DFT results

| formula | space group | case | functional | ab-plane electron-phonon resistivity at 300 K [μΩ cm] | phonon-induced electrical resistivity in the c direction at 300 K [μΩ cm] | electron-phonon coupling strength λ | electronic mean free path at T = 300 K [nm] |
|---|---|---|---|---|---|---|---|
| CaCu3Si | I4mm | on the lattice of CaPt3Si | PBEsol | 23.51 | 19.55 | 0.583 | 5.197 |
| BaRu$_{2}$SiP | I4mm, no. 107 | - | r2SCAN | 21.90 | 17.02 | 0.244 | 10.48 |
| SrZnSi$_{3}$ | I4mm, no. 107 | - | r2SCAN | 13.97 | 124.7 | 0.714 | 6.992 |
| ZrRuRh$_{2}$B | P4/mmm, no. 123 | - | r2SCAN | 46.17 | 25.56 | 0.534 | 5.073 |
| Zr$_{4}$RuPd | P4/mmm, no. 123 | - | r2SCAN | 27.18 | 54.77 | 0.591 | 5.034 |
| Cu2NiAl3 | P4/mmm | - | r2SCAN | 6.762 | 7.519 | 0.257 | 22.02 |
| Lu$_{4}$N$_{3}$ | I4/mmm, no. 139 | on the lattice of Y4N3 | PBEsol | 40.09 | 47.96 | 0.361 | 5.747 |
| Sr$_{2}$Zn | I4/mcm, no. 140 | - | PBEsol | 61.48 | 72.40 | 0.465 | 4.320 |
| NbSn$_{2}$ | I4/mmm, no. 139 | - | PBEsol | 12.61 | 18.84 | 0.211 | 12.29 |
| ZnNiP | P4/nmm, no. 129 | - | r2SCAN | 17.98 | 26.92 | 0.392 | 6.024 |
| CaPd$_{2}$Au$_{4}$ | I4/mmm, no. 139 | - | r2SCAN | 10.26 | 19.16 | 0.203 | 17.66 |
| Zr$_{4}$InSiN$_{2}$ | P-6m2, no. 187 | - | r2SCAN | 28.40 | 61.02 | 0.491 | 5.241 |
| MoWAl | I4mm, no. 107 | - | r2SCAN | 60.59 | 34.17 | 1.310 | 2.687 |
| Sc$_{2}$HfN$_{3}$ | P-3m1, no. 164 | - | r2SCAN | 12.11 | 16.63 | 0.357 | 11.75 |
| TiVAl$_{2}$ | P4/mmm, no. 123 | - | r2SCAN | 17.68 | 17.61 | 0.323 | 6.971 |
| Zr$_{2}$PdAg$_{3}$In$_{2}$ | P-4m2, no. 115 | - | r2SCAN | 26.25 | 25.22 | 0.282 | 8.776 |